Calculated properties

Calculations on dissociative electron attachment to gas-phase IrH(PF$_{3}$)$_{4}$ yielding H⁻ and Ir(PF$_{3}$)$_{4}$ with r2SCAN-D4//ωB97X-D3(BJ) (remark: not checked against measurements) yield a thermochemical threshold E$_{th}$(0 K) of 2.78 eV.

Calculations on the aqueous conversion of [MoO2(H3SiO4)2(OH)]⁻ (trigonal bipyramidal, singlet, ligand bound by 2 O, protonated at O ×6) to [MoO2(H2SiO4)(H3SiO4)]⁻ (trigonal bipyramidal, singlet, ligand bound by 3 O, protonated at O ×5) (balanced by liquid water; ligand, in any protonation state: silicate) with r2SCAN-D4/SMD//B3LYP-D4 with no outer waters (remark: not checked against measurements) yield a standard free energy change ΔG° at 25 °C of -3.0 kJ mol⁻¹.

With HSE06 on r2SCAN+rVV10 geometries, we obtain for zinc blende GaN with Lu on 33.3% of the cation sites (stress-free, one quasi-random Ga32Lu16N48 cell) (remark: not checked against measurements) a total energy difference with respect to the wurtzite phase of 69.4 meV per formula unit.

With ωB97M-V//ωB97X-D3(BJ), we obtain for the gas-phase reaction SiBr⁻ → Si⁻ + Br (remark: not checked against measurements) a ΔE of dissociation at 0 K of 3.69 eV.

With r2SCAN ΔSCF, we obtain for the complex formed by Sn-site Nb and O-site N in rutile SnO$_{2}$ (charge 0, atom: Sn with 5 O at 2.05 to 2.08 Å and 1 N at 2.08 Å, 2.1 Å from the defect) (remark: such values missed their lab check, which had only other elements) a Sn 3d BE shift vs. pristine crystal of -0.22 eV, an initial-state Sn 3d binding-energy shift with respect to the pristine crystal of -0.11 eV and a final-state relaxation contribution to the Sn 3d BE shift from the perfect-lattice value of -0.11 eV.

With rev-vdW-DF2, we obtain for AlH$_{3}$F_ad → AlH$_{3}$_ad + F_ad on Al-terminated γ-TiAl (110) (remark: the barrier may be far too high, as the path may not begin at the reactant's lowest pose) a breaking Al-F bond distance at the TS of 3.32 Å, an absolute value of the transition-state imaginary frequency, frozen slab of 83 cm⁻¹, a net Bader charge of the adsorbate at the transition state of -1.95 e and a ΔE$_{ZPE}$‡ for the forward reaction of -0.02 eV.

With vdW-DF2, we obtain for Ru(acac)3 adsorbed on W(110), with half a layer of O in threefold hollows (2×1) (coverage 0.59 per nm², intact) (remark: not checked against measurements; partly dissociated, with a bond stretched by over 18%) an adsorption energy E$_{ads}$ (negative = exothermic) of -1.32 eV.

With r2SCAN+rVV10, we obtain for an isolated Se atom on suspended monolayer h-BN with one N monovacancy (the relaxed defect's two sides differ, and one is called the upper) (remark: only between two bound sites, not for getting free; leaving the opening costs more) a zero-point correction to the barrier to pass through the sheet from where it lands (from above) of 0.01 eV.

Calculations on Ru interstitial in a-Ti$_{42}$Si$_{8}$N$_{50}$ (relaxed from the largest voids, mean over sites) with r²SCAN (remark: not checked against measurements; a learned potential made the glass) yield a solution energy relative to bulk Ru of 0.71 eV.

With r²SCAN, we obtain for Sn-doped 4H-SiC (P6₃mc, 1.56% of C sites substituted, 7.6×10²⁰ cm⁻³) (periodic array of neutral dopants, site beside 4 Si (hexagonal), at the undoped r2SCAN lattice, site symmetry 3m, no spin-orbit coupling) (remark: not checked against measurements; another form is close in energy, and other methods may prefer it) a theoretical mean energy of the in-gap impurity band above the valence band maximum of 0.79 eV, a theoretical bottom of the impurity band in the band gap, measured from the valence band maximum of 0.56 eV, a theoretical highest energy of the in-gap dopant band relative to the VB edge of 1.10 eV, a degree of filling of the impurity band in the forbidden gap of 100 %, a Sn site-projected character of the impurity band (IB) within the bandgap of 33 % and a contribution of the atoms neighboring Sn to the in-gap impurity band of 20 %.

With r2SCAN+rVV10, we obtain for the reaction Si-N + H2O → Si-OH + H-N of one molecule with one Si-N bond in amorphous phase of Si$_{4}$O$_{5}$N$_{2}$ (at one 1.75 Å bond picked for a low transition state, with the attacked Si bonded to 2 O and 2 N, and the leaving N to 3 Si at angles of 115° and 129° to the bond) (remark: this method missed its lab check on reaction energies; a learned potential made the glass; the attacked bond doesn't fully break) a free energy change of the reaction at 25 °C with every gaseous species at 1 bar of 0.16 eV, a free energy change of the reaction at 400 °C with every gaseous species at 1 bar of 0.80 eV and a free energy change of the reaction at 900 °C with every gaseous species at 1 bar of 1.62 eV.

With r2SCAN+rVV10, we obtain for the reaction Si-O + H2O → Si-OH + H-O of one molecule with one Si-O bond in amorphous HfSiO4 (at one 1.68 Å bond picked for a low product, with the attacked Si bonded to 4 O, and the leaving O to 2 Si at an angle of 130° to the bond) (remark: barely checked against measurements; a learned potential made the glass; other bonds change too; probably about 0.2 eV too low, to judge by coupled cluster on molecules; the search is unsure in glasses with a metal; includes the molecule's move from another atom, where it may react more easily) an energy barrier relative to the most stable pre-reaction complex at the bond of 3.15 eV.

Calculations on the gas-phase dissociative electron attachment e⁻ + Hnacnac → CH3NC(CH3)CHC(CH3)NH + CH3⁻ (parent molecule: N,N'-dimethyl-2,4-pentanediimine (enamine)) with PBE0-D3(BJ)//ωB97X-D3(BJ) (remark: not checked against measurements) yield a thermochemical threshold E$_{th}$(0 K) of 3.20 eV.

With LAK on r2SCAN geometries, we obtain for a Ga atom (neighbours O at 1.84, 1.87, 1.91, 1.97 and 2.08 Å; nearest metal Ga at 2.89 Å; 4.48 Å from the defect) at an O vacancy (charge +1; the missing O was bonded to 1 Ga and 2 Zn; nearest metals Ga at 1.9 Å, Zn at 2.3 Å, Zn at 2.5 Å, Ga at 3.3 Å and Ga at 3.5 Å) in amorphous Ga-Zn oxide (Ga:Zn = 5:1) (remark: a learned potential made the glass; this form is never the stable one in HSE06) a s-projected atomic spin population (PAW sphere) of 0.002 electrons, a p-projected spin density integrated over the atomic PAW sphere of 0.002 electrons and a net spin of d character in the atom's projector augmented-wave sphere of 0.001 electrons.

With r2SCAN+rVV10, we obtain for tetragonal (P42/nmc) HfO$_{2}$:Mn with Mn at a cation-site fraction of 3.12% and compensating V_O at an O-site fraction of 1.56% (stress-free, one quasi-random Hf31MnO63 cell) (remark: this method missed its lab check; the cell is held, and may deform if free; linear only in small fields; functionals disagree widely) a ⟨ε^S⟩, static relative permittivity of 82.0, a lowest principal low-frequency permittivity at constant strain, electronic plus ionic of 18.8, an intermediate principal static dielectric constant at constant strain of 81.3 and a highest principal static k value at fixed strain of 145.8.

With transition-state theory on rev-vdW-DF2//r2SCAN+rVV10, we obtain for HfCl4 adsorbed on a full inhibitor layer of butylamine (bound by BuNH2 → C4H11N*; 1.7 per nm²) on amorphous Si3N4 with 4.3 NH2 and 4.3 NH per nm² (1.16 nm² cell, gas at 10 Pa) (remark: not checked against measurements; one patch of a glass that a learned potential made; the slab has a lower form; with estimated vibrations) a log₁₀ of the equilibrium fractional surface coverage of the undissociated molecule at 250 °C, reactions excluded of 0.0.

With r2SCAN+rVV10, we obtain for Sb-substituted polar orthorhombic ZrO$_{2}$ with Sb on 6.25% of cation sites and 1.56% of the O sites vacant to compensate it (stress-free, one quasi-random Zr30Sb2O63 cell, single domain, axis 1 the long one and 3 along the polarization as counted from fluorite) a clamped-ion piezoelectric constant e33 of 0.66 C/m², an e33^int of -2.03 C/m² and a clamped-ion C33 of 405 GPa.

Calculations on gaseous AsCl2(NHMe) (name: dichloro(methylamino)arsine) with binary-encounter-Bethe (BEB) theory on Hartree-Fock orbitals with an ωB97M-V threshold (remark: not checked against measurements) yield a Maxwellian-averaged ionization rate coefficient at an electron temperature of 2 eV of 3.2e-16 m³/s, a Maxwellian-averaged ionization rate coefficient at an electron temperature of 3 eV of 2.8e-15 m³/s, a Maxwellian-averaged ionization rate coefficient at an electron temperature of 5 eV of 1.9e-14 m³/s and a Maxwellian-averaged ionization rate coefficient at an electron temperature of 10 eV of 1e-13 m³/s.

With PBEsol ΔSCF on r2SCAN+rVV10 geometries, we obtain for a C atom (in CH3Al; bonded to 3 H and Al) of reacted AlMe2Cl (split into CH3Al (on Ru), CH3 (on Ru) and Cl (on Ru)) on bare (0001)-oriented ruthenium surface (coverage 0.99 per nm²) (remark: not checked against measurements; other products may be lower) a ΔE$_{B}$(C 1s) relative to C bound to 3 H and Al in gaseous Me2AlCl, after adding the work function Φ of the adsorbate-free surface of -1.31 eV.

Calculations on Pca2_1 HfO$_{2}$:(Al,Ti) with 6.25% Al and 3.12% Ti on the cation sublattice and 1.56% charge-compensating V_O on the O sublattice (stress-free, one quasi-random Hf29Al2TiO63 cell, uniform polarization reversal through the tetragonal structure) with r²SCAN (remark: the same calculation in r2SCAN+rVV10 missed its lab check; the tetragonal structure is distorted; real films switch at far lower fields) yield a homogeneous-switching coercive field from the path's steepest slope, forward of 19.9 MV/cm and an intrinsic coercive field for backward switching, from the steepest slope of the energy path of 7.7 MV/cm.

Calculations on a-In-Zn-O (In:Zn = 1:5) containing an F_i defect (at a site where it rests at charge -1 as a fluoride ion, with F bonded to Zn at 1.94 Å, In at 2.31 Å, Fermi level at the conduction band minimum, against ½F2) with HSE (remark: a learned potential made the glass; not checked against measurements; one site in one model) yield a formation energy of the defect in the -1 charge state of -3.34 eV.

Calculations on zincblende GaN with 33.3% Dy cation substitution (stress-free, one quasi-random Ga32Dy16N48 cell) with HSE06 on r2SCAN+rVV10 geometries (remark: not checked against measurements) yield a total energy difference with respect to the wurtzite phase of 72.0 meV per formula unit.

With harmonic transition-state theory on optB88-vdW//rev-vdW-DF2, we obtain for the step in which adsorbed CHCHCHCCHO and adsorbed O react to give adsorbed CCHCHCCHO and adsorbed OH on Ir(111) (remark: the same calculation in rev-vdW-DF2 missed its lab check on barriers) a log10 of the forward reaction rate per site in s⁻¹ at unit coverages and 200 °C of -1.2, a log10 of the forward reaction rate per site in s⁻¹ at unit coverages and 300 °C of 1.3, a log10 of the forward reaction rate per site in s⁻¹ at unit coverages and 400 °C of 3.1 and a log10 of the reverse rate constant in s⁻¹ at 300 °C, per site at unit coverages of 3.7.

Calculations on the gas-phase dissociative ionization e⁻ + BEt → B + C2H5⁺ + 2 e⁻ with B2GP-PLYP-D3(BJ)//ωB97X-D3(BJ) (remark: not checked against measurements) yield a thermochemical threshold E$_{th}$(0 K) of 11.73 eV.